| crystal | space group | observed | functional | remark | result |
|---|---|---|---|---|---|
| CaMg7Ni2O10 | C2/m | - | r2SCAN meta-GGA | - | smallest principal value of the conduction-band effective mass tensor 1.97 m0; heaviest principal electron mass 27.5 m0; energy separation to the next conduction band at the CBM 0.02 eV; smallest splitting between the lowest and next conduction bands near the conduction band minimum 0.00 eV; energy of the lowest opposite-spin conduction state above the conduction band minimum 0.00 eV; smallest principal effective mass of holes 11.27 m0 |
| europium(II) metaborate | Pccn | - | r2SCAN meta-GGA | - | smallest principal value of the conduction-band effective mass tensor 0.57 m0; heaviest principal electron mass 0.83 m0; energy separation to the next conduction band at the CBM 0.57 eV; smallest splitting between the lowest and next conduction bands near the conduction band minimum 0.42 eV; energy of the lowest opposite-spin conduction state above the conduction band minimum 0.20 eV; smallest principal effective mass of holes 35.62 m0 |
| Ga16In8AsN23 | Pm | - | a calculation of effective masses (r²SCAN on HSE06's structure, without spin-orbit coupling) | - | smallest principal value of the conduction-band effective mass tensor 0.13 m0; heaviest principal electron mass 0.14 m0; DOS effective mass of electrons mde 0.13 m0; energy separation to the next conduction band at the CBM 2.30 eV; smallest splitting between the lowest and next conduction bands near the conduction band minimum 2.15 eV; energy of the lowest opposite-spin conduction state above the conduction band minimum 0.00 eV |
| wurtzite boron nitride | - | - | r²SCAN+rVV10 | - | smallest principal value of the conduction-band effective mass tensor 0.30 m0; heaviest principal electron mass 0.50 m0; energy of the lowest opposite-spin conduction state above the conduction band minimum 0.00 eV; minimum splitting between the top two valence bands near the VBM 0.00 eV; smallest principal effective mass of holes 0.81 m0; highest hole effective mass in any crystal direction 1.25 m0 |
| TiO2 | Pbcn | TiO2 (anatase, I41/amd): electron mass 1 m_e (single crystal), hole mass 0.8 m_e | r2SCAN meta-GGA | - | smallest principal value of the conduction-band effective mass tensor 0.87 m0; heaviest principal electron mass 10.11 m0; energy separation to the next conduction band at the CBM 0.07 eV; smallest splitting between the lowest and next conduction bands near the conduction band minimum 0.00 eV; energy of the lowest opposite-spin conduction state above the conduction band minimum 0.00 eV; smallest principal effective mass of holes 2.31 m0 |
| Al6Be8Mg3Ge2N16 | P-3m1 | - | r2SCAN meta-GGA | - | smallest principal value of the conduction-band effective mass tensor 0.34 m0; heaviest principal electron mass 0.51 m0; DOS effective mass of electrons mde 0.38 m0; energy separation to the next conduction band at the CBM 0.53 eV; smallest splitting between the lowest and next conduction bands near the conduction band minimum 0.39 eV; energy of the lowest opposite-spin conduction state above the conduction band minimum 0.00 eV |
| Sn3Zn14Mg4PbTe2O32 | C2 | - | a calculation of effective masses (r²SCAN on HSE06's structure, without spin-orbit coupling) | - | smallest principal value of the conduction-band effective mass tensor 0.28 m0; heaviest principal electron mass 0.30 m0; DOS effective mass of electrons mde 0.29 m0; energy separation to the next conduction band at the CBM 1.83 eV; smallest splitting between the lowest and next conduction bands near the conduction band minimum 1.71 eV; energy of the lowest opposite-spin conduction state above the conduction band minimum 0.00 eV |
| MgCuAgSiTe4 | Pc | - | r²SCAN+rVV10 | - | smallest principal value of the conduction-band effective mass tensor 0.38 m0; heaviest principal electron mass 0.89 m0; energy separation to the next conduction band at the CBM 0.31 eV; smallest splitting between the lowest and next conduction bands near the conduction band minimum 0.05 eV; energy of the lowest opposite-spin conduction state above the conduction band minimum 0.00 eV; smallest principal effective mass of holes 0.45 m0 |
| ordered Cd0.5Zn0.5Se0.5S0.5 | P222 | - | r2SCAN meta-GGA | - | smallest principal value of the conduction-band effective mass tensor 0.14 m0; heaviest principal electron mass 0.15 m0; energy separation to the next conduction band at the CBM 1.93 eV; smallest splitting between the lowest and next conduction bands near the conduction band minimum 1.80 eV; energy of the lowest opposite-spin conduction state above the conduction band minimum 0.00 eV; smallest principal effective mass of holes 0.61 m0 |
| SbO5As | P212121 | - | r2SCAN meta-GGA | - | smallest principal value of the conduction-band effective mass tensor 0.40 m0; heaviest principal electron mass 0.48 m0; energy separation to the next conduction band at the CBM 2.04 eV; smallest splitting between the lowest and next conduction bands near the conduction band minimum 1.71 eV; energy of the lowest opposite-spin conduction state above the conduction band minimum 0.00 eV; smallest principal effective mass of holes 2.74 m0 |
| BeGa23Nb5PO48 | Cm | - | r2SCAN meta-GGA | - | smallest principal value of the conduction-band effective mass tensor 1.86 m0; heaviest principal electron mass 2.63 m0; energy separation to the next conduction band at the CBM 0.18 eV; smallest splitting between the lowest and next conduction bands near the conduction band minimum 0.06 eV; energy of the lowest opposite-spin conduction state above the conduction band minimum 0.01 eV; smallest principal effective mass of holes 11.47 m0 |
| HgCa6I12 | R-3 | - | r2SCAN meta-GGA | - | smallest principal value of the conduction-band effective mass tensor 0.89 m0; heaviest principal electron mass 0.91 m0; energy separation to the next conduction band at the CBM 0.40 eV; smallest splitting between the lowest and next conduction bands near the conduction band minimum 0.16 eV; energy of the lowest opposite-spin conduction state above the conduction band minimum 0.00 eV; smallest principal effective mass of holes 9.58 m0 |
| HgAg2GeS4 | Pc | - | r2SCAN meta-GGA | - | smallest principal value of the conduction-band effective mass tensor 0.14 m0; heaviest principal electron mass 0.16 m0; energy separation to the next conduction band at the CBM 1.35 eV; smallest splitting between the lowest and next conduction bands near the conduction band minimum 1.25 eV; energy of the lowest opposite-spin conduction state above the conduction band minimum 0.00 eV; smallest principal effective mass of holes 1.06 m0 |
| GaCsSe2 | C2/c | - | r2SCAN meta-GGA | - | smallest principal value of the conduction-band effective mass tensor 0.46 m0; heaviest principal electron mass 7.57 m0; energy separation to the next conduction band at the CBM 0.90 eV; smallest splitting between the lowest and next conduction bands near the conduction band minimum 0.44 eV; energy of the lowest opposite-spin conduction state above the conduction band minimum 0.00 eV; smallest principal effective mass of holes 1.42 m0 |
| YAgGe2Se4 | Fmm2 | - | r2SCAN meta-GGA | - | smallest principal value of the conduction-band effective mass tensor 0.09 m0; heaviest principal electron mass 0.41 m0; energy separation to the next conduction band at the CBM 0.39 eV; smallest splitting between the lowest and next conduction bands near the conduction band minimum 0.15 eV; energy of the lowest opposite-spin conduction state above the conduction band minimum 0.00 eV; smallest principal effective mass of holes 0.34 m0 |
| Ba4Mn4MoO28P7 | P1 | - | r²SCAN+U | or more | smallest principal value of the conduction-band effective mass tensor 50.00 m0; heaviest principal electron mass 50 m0; smallest principal effective mass of holes 50.00 m0; highest hole effective mass in any crystal direction 50 m0 |